compound	symmetry	system	functional	result
CuPtZr4(100) surface	No. 97	t_film = 10.0 Å	r²SCAN	vacuum work function 3.24 eV
half-Heusler ZnLiAs(110) surface	No. 216	t_film = 4.2 Å	HSE06	surface energy γ 0.48 J m⁻²